DFT results

GGA-PBE gives Tl2MgC2 (#164) (remark: doubtful) a lattice constant c of 7.341 Å.

r²SCAN predicts that V5CN4 (#166) (+1% biaxial strain in the (11-20) plane) has a lattice constant c of 35.96 Å, a density of 6.092 g/cm³, a mean distance to the nearest neighbour of 2.044 Å, a shortest distance from N to its first shell of neighbours of 2.046 Å, a longest distance from N to its first shell of neighbours of 2.144 Å and a strain normal to the (11-20) plane of -0.694 %.

r²SCAN gives OsTiP (#189) (-3% biaxial strain in the (10-10) plane) a lattice constant c of 3.597 Å, a density of 11.13 g/cm³, a mean distance to the nearest neighbour of 2.412 Å, a shortest distance from Os to its first shell of neighbours of 2.331 Å, a longest distance from Os to its first shell of neighbours of 2.938 Å and a strain normal to the (10-10) plane of 2.528 %. Experiment gives unstrained OsTiP (ordered Fe2P type, P-62m) a = 6.285, c = 3.625 Å.

r2SCAN+D3(BJ) gives Al2Ga6TeSe7 (#156) (+0.5% biaxial strain in the (10-10) plane) a lattice constant c of 32.64 Å, a density of 4.694 g/cm³, a mean distance to the nearest neighbour of 2.462 Å, a shortest distance from Al to its first shell of neighbours of 2.450 Å, a longest distance from Al to its first shell of neighbours of 2.484 Å and a strain normal to the (10-10) plane of -0.179 %.

GGA-PBEsol gives AlInCdO4 (#160) (-1.6% biaxial strain in the (11-20) plane) a lattice constant c of 26.57 Å, a density of 6.226 g/cm³, a mean distance to the nearest neighbour of 1.978 Å, a shortest distance from O to its first shell of neighbours of 1.827 Å, a longest distance from O to its first shell of neighbours of 2.216 Å and a strain normal to the (11-20) plane of 1.987 %.

r²SCAN gives ZnHgSeTe (#160) (-2% biaxial strain in the (10-10) plane) a lattice constant c of 20.79 Å, a density of 6.918 g/cm³, a mean distance to the nearest neighbour of 2.537 Å, a shortest distance from Se to its first shell of neighbours of 2.421 Å, a longest distance from Se to its first shell of neighbours of 2.673 Å and a strain normal to the (10-10) plane of 1.939 %.

GGA-PBEsol gives AlPtMo6 (#115) (+3% uniaxial strain along [100]) a lattice constant c of 9.839 Å, a density of 10.79 g/cm³, a mean distance to the nearest neighbour of 2.534 Å, a shortest distance from Pt to its first shell of neighbours of 2.749 Å, a longest distance from Pt to its first shell of neighbours of 2.827 Å and a mean transverse strain of -0.662 %.

GGA-PBE predicts that Si7C3 (#160) (-1.5% biaxial strain in the (0001) plane) has a lattice constant c of 44.48 Å, a density of 2.925 g/cm³, a mean distance to the nearest neighbour of 1.985 Å, a shortest distance from C to its first shell of neighbours of 1.895 Å, a longest distance from C to its first shell of neighbours of 1.949 Å and a strain normal to the (0001) plane of 0.885 %.

GGA-PBEsol predicts that Fe2BiTiO6 (#146) (-2% biaxial strain in the (11-20) plane) has a lattice constant c of 13.78 Å, a density of 6.982 g/cm³, a mean distance to the nearest neighbour of 1.977 Å, a shortest distance from Ti to its first shell of neighbours of 1.930 Å, a longest distance from Ti to its first shell of neighbours of 2.057 Å and a strain normal to the (11-20) plane of 2.102 %.

r²SCAN predicts that ZrHfCaBaO6 (#82) (-0.5% biaxial strain in the (100) plane) has a lattice constant c of 8.302 Å, a density of 6.574 g/cm³, a mean distance to the nearest neighbour of 2.181 Å, a shortest distance from Hf to its first shell of neighbours of 2.064 Å, a longest distance from Hf to its first shell of neighbours of 2.078 Å and a strain normal to the (100) plane of 0.373 %.

GGA-PBEsol gives Sc2YN3 (#123) (-0.75% biaxial strain in the (100) plane) a lattice constant c of 13.68 Å, a density of 5.042 g/cm³, a mean distance to the nearest neighbour of 2.237 Å, a shortest distance from Sc to its first shell of neighbours of 2.164 Å, a longest distance from Sc to its first shell of neighbours of 2.349 Å and a strain normal to the (100) plane of 0.387 %.

GGA-PBEsol gives PbSnS2 (R-3m) (+1.5% biaxial strain in the (11-20) plane) a lattice constant c of 20.48 Å, a density of 6.441 g/cm³, a mean distance to the nearest neighbour of 2.900 Å, a shortest distance from S to its first shell of neighbours of 2.883 Å, a longest distance from S to its first shell of neighbours of 2.988 Å and a strain normal to the (11-20) plane of -1.119 %. Measurements on unstrained PbSnS2 (teallite, GeS type, Pnma) find a density of 6.501 g/cm³ (298 K, X-ray diffraction).

GGA-PBE gives Li2TiMoO6 (R3) (-3% biaxial strain in the (11-20) plane) a lattice constant c of 13.35 Å, a density of 4.231 g/cm³, a mean distance to the nearest neighbour of 1.852 Å, a shortest distance from Mo to its first shell of neighbours of 1.793 Å, a longest distance from Mo to its first shell of neighbours of 1.832 Å and a strain normal to the (11-20) plane of 2.060 %.

GGA-PBEsol predicts that low cristobalite (silicon(IV) oxide) (-1.2% uniaxial strain along [100]) has a lattice constant c of 7.020 Å, a density of 2.259 g/cm³, a mean distance to the nearest neighbour of 1.620 Å, a shortest distance from Si to its first shell of neighbours of 1.620 Å, a longest distance from Si to its first shell of neighbours of 1.621 Å and a mean transverse strain of -0.101 %. As measured, unstrained SiO2 (cristobalite, P41212) has a density of 2.26 g/cm³ (X-ray density, phase in fly ash sintered at 1200 C, X-ray diffraction). As measured, unstrained SiO2 (α-cristobalite, P41212) has a = 4.97, c = 6.93 Å (298 K).

GGA-PBEsol gives double perovskite FeCrLa2O6 (#148) (-1.5% uniaxial strain along [1-100]) a lattice constant c of 13.36 Å, a density of 6.899 g/cm³, a mean distance to the nearest neighbour of 2.028 Å, a shortest distance from Cr to its first shell of neighbours of 1.931 Å, a longest distance from Cr to its first shell of neighbours of 1.939 Å and a mean transverse strain of 0.759 %.

GGA-PBEsol predicts that Mg2RbAsSe (#119) (remark: doubtful) has a lattice constant c of 14.60 Å.

GGA-PBEsol gives BST 50/50 (#107) (+2% biaxial strain in the (100) plane) a lattice constant c of 8.124 Å, a density of 5.452 g/cm³, a mean distance to the nearest neighbour of 2.074 Å, a shortest distance from Ti to its first shell of neighbours of 1.837 Å, a longest distance from Ti to its first shell of neighbours of 2.226 Å and a strain normal to the (100) plane of -1.070 %.

GGA-PBEsol gives Ga2AlN3 (P3m1) (+1.6% biaxial strain in the (10-10) plane) a lattice constant c of 15.61 Å, a density of 5.102 g/cm³, a mean distance to the nearest neighbour of 1.931 Å, a shortest distance from N to its first shell of neighbours of 1.917 Å, a longest distance from N to its first shell of neighbours of 1.982 Å and a strain normal to the (10-10) plane of -0.980 %.

GGA-PBEsol gives BiTiSc2O6 (#146) (+0.8% biaxial strain in the (11-20) plane) a lattice constant c of 14.44 Å, a density of 5.926 g/cm³, a mean distance to the nearest neighbour of 2.038 Å, a shortest distance from Bi to its first shell of neighbours of 2.284 Å, a longest distance from Bi to its first shell of neighbours of 2.303 Å and a strain normal to the (11-20) plane of -0.776 %.

GGA-PBEsol predicts that trimolybdenum phosphide (#121) (+1.6% uniaxial strain along [100]) has a lattice constant c of 4.782 Å, a density of 9.248 g/cm³, a mean distance to the nearest neighbour of 2.456 Å, a shortest distance from Mo to its first shell of neighbours of 2.427 Å, a longest distance from Mo to its first shell of neighbours of 3.219 Å and a mean transverse strain of -0.534 %. In experiments on unstrained Mo3P (tetragonal, I-42m), the density is 9.14 g/cm³. In experiments on unstrained Mo3P (α-V3S type, I-42m), a = 9.794, c = 4.827 Å.

GGA-PBEsol gives CuPt-ordered In2AsSb (R3m) (+0.5% biaxial strain in the (10-10) plane) a lattice constant c of 21.99 Å, a density of 5.600 g/cm³, a mean distance to the nearest neighbour of 2.691 Å, a shortest distance from In to its first shell of neighbours of 2.644 Å, a longest distance from In to its first shell of neighbours of 2.832 Å and a strain normal to the (10-10) plane of -0.399 %.

GGA-PBEsol gives AlIn2N3 (#156) (+2% biaxial strain in the (10-10) plane) a lattice constant c of 16.92 Å, a density of 5.863 g/cm³, a mean distance to the nearest neighbour of 2.041 Å, a shortest distance from N to its first shell of neighbours of 1.891 Å, a longest distance from N to its first shell of neighbours of 2.218 Å and a strain normal to the (10-10) plane of -1.688 %.

GGA-PBEsol gives tetragonal perovskite lead(II) titanate (remark: doubtful) a lattice constant c of 4.257 Å and a shortest distance from O to its first shell of neighbours of 1.763 Å. As measured, it has a = 3.902, c = 4.147 Å (tetragonal).

GGA-PBEsol predicts that BiHg2K2Sb (#187) (at 3 GPa) (remark: doubtful) has a lattice constant c of 8.921 Å.

GGA-PBE predicts that InCuPt2 (#123) (-1% uniaxial strain along [100]) has a lattice constant c of 3.850 Å, a density of 14.91 g/cm³, a mean distance to the nearest neighbour of 2.786 Å, a shortest distance from Pt to its first shell of neighbours of 2.786 Å, a longest distance from Pt to its first shell of neighbours of 2.868 Å and a mean transverse strain of 0.398 %.

GGA-PBE predicts that NbHf4N5 (#139) (-2.4% biaxial strain in the (100) plane) has a lattice constant c of 22.11 Å, a density of 13.04 g/cm³, a mean distance to the nearest neighbour of 2.198 Å, a shortest distance from N to its first shell of neighbours of 2.156 Å, a longest distance from N to its first shell of neighbours of 2.249 Å and a strain normal to the (100) plane of 1.922 %.

GGA-PBEsol predicts that 2H delafossite AlAuO2 (-0.5% biaxial strain in the (0001) plane) (remark: doubtful) has a lattice constant c of 12.30 Å.

GGA-PBE gives SnRuSr2O6 (#87) (-2.4% uniaxial strain along [100]) (remark: not the ground state) a lattice constant c of 8.248 Å, a density of 6.240 g/cm³, a mean distance to the nearest neighbour of 2.128 Å, a shortest distance from O to its first shell of neighbours of 2.004 Å, a longest distance from O to its first shell of neighbours of 2.120 Å and a mean transverse strain of 0.710 %.

GGA-PBE predicts that Sc3YO6 (#146) (+4.5% biaxial strain in the (11-20) plane) has a lattice constant c of 15.13 Å, a density of 4.040 g/cm³, a mean distance to the nearest neighbour of 2.102 Å, a shortest distance from O to its first shell of neighbours of 2.060 Å, a longest distance from O to its first shell of neighbours of 2.461 Å and a strain normal to the (11-20) plane of -3.841 %.

GGA-PBEsol gives CrTiC2 (#166) (+0.75% biaxial strain in the (11-20) plane) a lattice constant c of 14.54 Å, a density of 5.694 g/cm³, a mean distance to the nearest neighbour of 2.060 Å, a shortest distance from C to its first shell of neighbours of 2.041 Å, a longest distance from C to its first shell of neighbours of 2.128 Å and a strain normal to the (11-20) plane of -0.449 %.

GGA-PBEsol gives Co3SeSn2Te (#160) (-1.5% biaxial strain in the (10-10) plane) a lattice constant c of 13.90 Å, a density of 8.850 g/cm³, a mean distance to the nearest neighbour of 2.398 Å, a shortest distance from Te to its first shell of neighbours of 2.400 Å, a longest distance from Te to its first shell of neighbours of 2.400 Å and a strain normal to the (10-10) plane of 1.338 %.

GGA-PBE gives BaFe2HfO6 (R3) (-2% biaxial strain in the (10-10) plane) a lattice constant c of 14.27 Å, a density of 7.028 g/cm³, a mean distance to the nearest neighbour of 2.025 Å, a shortest distance from O to its first shell of neighbours of 1.917 Å, a longest distance from O to its first shell of neighbours of 2.305 Å and a strain normal to the (10-10) plane of 1.484 %.